Calculated properties

Crystal & Symmetry & System & Method & Remark & γ$_{surf}$ [J/m²] & experimental value \\
\hline
(010)-oriented ordered CdS$_{0.6}$Se$_{0.4}$ surface & No. 44 & 10.5 Å film & PBEsol+D3(BJ) & doubtful: it includes the strain energy of another functional's geometry & 0.56 & - \\
CaF2 & Fm-3m & (311) surface, 11.4 Å film & r2SCAN+D4 & - & 1.19 & CaF2 (Fm-3m): surface energy 0.45 J/m² (experimental) \\